Compound & System & Theory & Remark & Result \\
\hline
gas-phase reaction LaF → La + F & - & a collision-limit estimate on CCSD(T)//PBE0-D3(BJ) & not checked against measurements; spin-orbit coupling is treated only roughly; a ground state's spin is unsure & log10 of an upper bound on the high-pressure rate constant in s⁻¹ (200 °C) -55.7; log10 of an upper bound on the high-pressure rate constant in s⁻¹ (300 °C) -43.3; log10 of an upper bound on the high-pressure rate constant in s⁻¹ (400 °C) -34.6 \\
gas-phase reaction NiCl2(cod) → NiCl(cod) + Cl & cod: 1,5-cyclooctadiene & a collision-limit estimate on ωB97M(2)//PBE0-D3(BJ) & not checked against measurements; far from the other functionals; a ground state's spin is unsure & log10 of an upper bound on the high-pressure rate constant in s⁻¹ (200 °C) -5.0; log10 of an upper bound on the high-pressure rate constant in s⁻¹ (300 °C) -1.2; log10 of an upper bound on the high-pressure rate constant in s⁻¹ (400 °C) 1.4 \\
the gas-phase reaction Fe(CO)4(NCMe) → Fe(CO)4 + MeCN & NCMe: acetonitrile & a collision-limit estimate on CCSD(T)//PBE0-D3(BJ) & not checked against measurements; a ground state's spin is unsure; a large T1 diagnostic & log10 of an upper bound on the high-pressure rate constant in s⁻¹ (200 °C) 4.8; log10 of an upper bound on the high-pressure rate constant in s⁻¹ (300 °C) 7.3; log10 of an upper bound on the high-pressure rate constant in s⁻¹ (400 °C) 9.1 \\
gas-phase reaction Te(tBu)Cl → TeCl + tBu & - & a collision-limit estimate on r2SCAN-D4//PBE0-D3(BJ) & not checked against measurements; spin-orbit coupling is treated only roughly & log10 of an upper bound on the high-pressure rate constant in s⁻¹ (200 °C) -0.5; log10 of an upper bound on the high-pressure rate constant in s⁻¹ (300 °C) 2.9; log10 of an upper bound on the high-pressure rate constant in s⁻¹ (400 °C) 5.2 \\
the gas-phase reaction La(NHMe)3 → La(NHMe)2 + NHMe & - & a collision-limit estimate on ωB97M-V//PBE0-D3(BJ) & not checked against measurements & log10 of an upper bound on the high-pressure rate constant in s⁻¹ (200 °C) -20.8; log10 of an upper bound on the high-pressure rate constant in s⁻¹ (300 °C) -13.8; log10 of an upper bound on the high-pressure rate constant in s⁻¹ (400 °C) -8.9 \\
the gas-phase reaction IrCl(PF3)2 → IrCl(PF3) + PF3 & - & a collision-limit estimate on ωB97M-V//PBE0-D3(BJ) & not checked against measurements; unsure, as CCSD(T) disagrees; spin-orbit coupling is treated only roughly & log10 of an upper bound on the high-pressure rate constant in s⁻¹ (200 °C) -6.0; log10 of an upper bound on the high-pressure rate constant in s⁻¹ (300 °C) -1.4; log10 of an upper bound on the high-pressure rate constant in s⁻¹ (400 °C) 1.8 \\
gas-phase reaction AuMe(PEt3) → AuMe + PEt3 & - & a collision-limit estimate on CCSD(T)//PBE0-D3(BJ) & not checked against measurements & log10 of an upper bound on the high-pressure rate constant in s⁻¹ (200 °C) -3.6; log10 of an upper bound on the high-pressure rate constant in s⁻¹ (300 °C) 0.2; log10 of an upper bound on the high-pressure rate constant in s⁻¹ (400 °C) 2.8 \\
the gas-phase reaction MgCl(SH) → MgCl + SH & - & a collision-limit estimate on CCSD(T)//PBE0-D3(BJ) & not checked against measurements & log10 of an upper bound on the high-pressure rate constant in s⁻¹ (200 °C) -21.2; log10 of an upper bound on the high-pressure rate constant in s⁻¹ (300 °C) -14.6; log10 of an upper bound on the high-pressure rate constant in s⁻¹ (400 °C) -9.9 \\
gas-phase reaction Ga(NHtBu)3 → Ga(NHtBu)2 + NHtBu & - & a collision-limit estimate on PBE0-D3(BJ) & not checked against measurements & log10 of an upper bound on the high-pressure rate constant in s⁻¹ (200 °C) -15.2; log10 of an upper bound on the high-pressure rate constant in s⁻¹ (300 °C) -8.9; log10 of an upper bound on the high-pressure rate constant in s⁻¹ (400 °C) -4.4 \\
gas-phase reaction TeH(NEt2) → TeH + NEt2 & - & a collision-limit estimate on CCSD(T)//PBE0-D3(BJ) & not checked against measurements; spin-orbit coupling is treated only roughly & log10 of an upper bound on the high-pressure rate constant in s⁻¹ (200 °C) -0.7; log10 of an upper bound on the high-pressure rate constant in s⁻¹ (300 °C) 2.5; log10 of an upper bound on the high-pressure rate constant in s⁻¹ (400 °C) 4.7 \\
gas-phase reaction ScCl3(OMe2) → ScCl3 + Me2O & - & a collision-limit estimate on PBE0-D3(BJ) & not checked against measurements & log10 of an upper bound on the high-pressure rate constant in s⁻¹ (200 °C) 2.2; log10 of an upper bound on the high-pressure rate constant in s⁻¹ (300 °C) 4.9; log10 of an upper bound on the high-pressure rate constant in s⁻¹ (400 °C) 6.7 \\
gas-phase reaction AuMe3(OH2) → AuMe3 + H2O & - & a collision-limit estimate on PBE0-D3(BJ) & not checked against measurements & log10 of an upper bound on the high-pressure rate constant in s⁻¹ (200 °C) 10.5; log10 of an upper bound on the high-pressure rate constant in s⁻¹ (300 °C) 11.6; log10 of an upper bound on the high-pressure rate constant in s⁻¹ (400 °C) 12.3 \\
gas-phase reaction Zr(NH2)2(NMe2)2 → Zr(NH2)(NMe2)2 + NH2 & - & a collision-limit estimate on CCSD(T)//PBE0-D3(BJ) & not checked against measurements & log10 of an upper bound on the high-pressure rate constant in s⁻¹ (200 °C) -27.5; log10 of an upper bound on the high-pressure rate constant in s⁻¹ (300 °C) -19.7; log10 of an upper bound on the high-pressure rate constant in s⁻¹ (400 °C) -14.2 \\
the gas-phase reaction [GaH2Br]2 → 2 GaH2Br & - & a collision-limit estimate on CCSD(T)//PBE0-D3(BJ) & not checked against measurements & log10 of an upper bound on the high-pressure rate constant in s⁻¹ (200 °C) 6.7; log10 of an upper bound on the high-pressure rate constant in s⁻¹ (300 °C) 8.6; log10 of an upper bound on the high-pressure rate constant in s⁻¹ (400 °C) 10.0 \\
gas-phase reaction Ga(NMe2)2(OiPr) → Ga(NMe2)(OiPr) + NMe2 & - & a collision-limit estimate on CCSD(T)//PBE0-D3(BJ) & not checked against measurements & log10 of an upper bound on the high-pressure rate constant in s⁻¹ (200 °C) -14.7; log10 of an upper bound on the high-pressure rate constant in s⁻¹ (300 °C) -8.8; log10 of an upper bound on the high-pressure rate constant in s⁻¹ (400 °C) -4.6 \\
gas-phase reaction SiF → Si + F & - & a collision-limit estimate on r2SCAN-D4//PBE0-D3(BJ) & not checked against measurements & log10 of an upper bound on the high-pressure rate constant in s⁻¹ (200 °C) -49.2; log10 of an upper bound on the high-pressure rate constant in s⁻¹ (300 °C) -37.9; log10 of an upper bound on the high-pressure rate constant in s⁻¹ (400 °C) -30.0 \\
gas-phase reaction [ZnCl(OAc)]2 → 2 ZnCl(OAc) & - & a collision-limit estimate on ωB97M-V//PBE0-D3(BJ) & not checked against measurements & log10 of an upper bound on the high-pressure rate constant in s⁻¹ (200 °C) 6.8; log10 of an upper bound on the high-pressure rate constant in s⁻¹ (300 °C) 9.0; log10 of an upper bound on the high-pressure rate constant in s⁻¹ (400 °C) 10.5 \\
the gas-phase reaction GaF2Cl → GaF2 + Cl & - & a collision-limit estimate on ωB97M-V//PBE0-D3(BJ) & not checked against measurements & log10 of an upper bound on the high-pressure rate constant in s⁻¹ (200 °C) -27.3; log10 of an upper bound on the high-pressure rate constant in s⁻¹ (300 °C) -19.6; log10 of an upper bound on the high-pressure rate constant in s⁻¹ (400 °C) -14.3 \\
the gas-phase reaction [Zn(CF3)2]2 → 2 Zn(CF3)2 & - & a collision-limit estimate on CCSD(T)//PBE0-D3(BJ) & not checked against measurements; the dimer is a loose pair & log10 of an upper bound on the high-pressure rate constant in s⁻¹ (200 °C) 11.6; log10 of an upper bound on the high-pressure rate constant in s⁻¹ (300 °C) 12.8 \\
gas-phase reaction GeMe3(CH2Ph) → GeMe3 + CH2Ph & - & a collision-limit estimate on PBE0-D3(BJ) & not checked against measurements & log10 of an upper bound on the high-pressure rate constant in s⁻¹ (200 °C) -11.1; log10 of an upper bound on the high-pressure rate constant in s⁻¹ (300 °C) -5.7; log10 of an upper bound on the high-pressure rate constant in s⁻¹ (400 °C) -1.9 \\
gas-phase reaction Li(MeCp) → Li + MeCp & - & a collision-limit estimate on ωB97M-V//PBE0-D3(BJ) & not checked against measurements & log10 of an upper bound on the high-pressure rate constant in s⁻¹ (200 °C) -20.9; log10 of an upper bound on the high-pressure rate constant in s⁻¹ (300 °C) -14.3; log10 of an upper bound on the high-pressure rate constant in s⁻¹ (400 °C) -9.6 \\
gas-phase reaction MnCl → Mn + Cl & - & a collision-limit estimate on PBE0-D3(BJ) & not checked against measurements & log10 of an upper bound on the high-pressure rate constant in s⁻¹ (200 °C) -26.2; log10 of an upper bound on the high-pressure rate constant in s⁻¹ (300 °C) -19.2; log10 of an upper bound on the high-pressure rate constant in s⁻¹ (400 °C) -14.2 \\
gas-phase reaction BrF3 → BrF2 + F & - & a collision-limit estimate on CCSD(T)//PBE0-D3(BJ) & not checked against measurements & log10 of an upper bound on the high-pressure rate constant in s⁻¹ (200 °C) -7.9; log10 of an upper bound on the high-pressure rate constant in s⁻¹ (300 °C) -3.5; log10 of an upper bound on the high-pressure rate constant in s⁻¹ (400 °C) -0.5 \\
gas-phase reaction OsO2 → OsO + O & - & a collision-limit estimate on r2SCAN-D4//PBE0-D3(BJ) & not checked against measurements; spin-orbit coupling is treated only roughly; a ground state's spin is unsure & log10 of an upper bound on the high-pressure rate constant in s⁻¹ (200 °C) -54.7; log10 of an upper bound on the high-pressure rate constant in s⁻¹ (300 °C) -42.3; log10 of an upper bound on the high-pressure rate constant in s⁻¹ (400 °C) -33.6 \\
gas-phase reaction ZnMe2(NMe3) → ZnMe2 + NMe3 & - & a collision-limit estimate on ωB97M-V//PBE0-D3(BJ) & not checked against measurements; at the collision or kT/h limit & log10 of an upper bound on the high-pressure rate constant in s⁻¹ (300 °C) 13.1 \\
gas-phase reaction GeH → Ge + H & - & a collision-limit estimate on ωB97M-V//PBE0-D3(BJ) & not checked against measurements & log10 of an upper bound on the high-pressure rate constant in s⁻¹ (200 °C) -15.2; log10 of an upper bound on the high-pressure rate constant in s⁻¹ (300 °C) -9.9; log10 of an upper bound on the high-pressure rate constant in s⁻¹ (400 °C) -6.2 \\
gas-phase reaction [InMe2(NEtMe)]2 → 2 InMe2(NEtMe) & - & a collision-limit estimate on ωB97M-V//PBE0-D3(BJ) & not checked against measurements & log10 of an upper bound on the high-pressure rate constant in s⁻¹ (200 °C) -1.8; log10 of an upper bound on the high-pressure rate constant in s⁻¹ (300 °C) 2.2; log10 of an upper bound on the high-pressure rate constant in s⁻¹ (400 °C) 4.9 \\
gas-phase reaction Ta(NtBu)(NEt2)3 → Ta(NtBu)(NEt2)2 + NEt2 & - & a collision-limit estimate on r2SCAN-D4//PBE0-D3(BJ) & not checked against measurements & log10 of an upper bound on the high-pressure rate constant in s⁻¹ (200 °C) -17.8; log10 of an upper bound on the high-pressure rate constant in s⁻¹ (300 °C) -11.0; log10 of an upper bound on the high-pressure rate constant in s⁻¹ (400 °C) -6.2 \\
the gas-phase reaction Cu(hfac)2(NCMe) → Cu(hfac)2 + MeCN & NCMe: acetonitrile, hfac: hexafluoroacetylacetonato & a collision-limit estimate on r2SCAN-D4//PBE0-D3(BJ) & not checked against measurements; at the collision or kT/h limit & log10 of an upper bound on the high-pressure rate constant in s⁻¹ (300 °C) 13.1 \\
gas-phase reaction Nb(OH)5 → Nb(OH)4 + OH & - & a collision-limit estimate on ωB97M(2)//PBE0-D3(BJ) & not checked against measurements & log10 of an upper bound on the high-pressure rate constant in s⁻¹ (200 °C) -27.5; log10 of an upper bound on the high-pressure rate constant in s⁻¹ (300 °C) -19.5; log10 of an upper bound on the high-pressure rate constant in s⁻¹ (400 °C) -13.9 \\
gas-phase reaction Ga(dmamp) → Ga + dmamp & dmamp: 1-dimethylamino-2-methyl-2-propoxo & a collision-limit estimate on PBE0-D3(BJ) & not checked against measurements & log10 of an upper bound on the high-pressure rate constant in s⁻¹ (200 °C) -27.4; log10 of an upper bound on the high-pressure rate constant in s⁻¹ (300 °C) -19.6; log10 of an upper bound on the high-pressure rate constant in s⁻¹ (400 °C) -14.1 \\
gas-phase reaction ReI3 → ReI2 + I & - & a collision-limit estimate on PBE0-D3(BJ) & not checked against measurements & log10 of an upper bound on the high-pressure rate constant in s⁻¹ (200 °C) -7.7; log10 of an upper bound on the high-pressure rate constant in s⁻¹ (300 °C) -3.7; log10 of an upper bound on the high-pressure rate constant in s⁻¹ (400 °C) -0.9 \\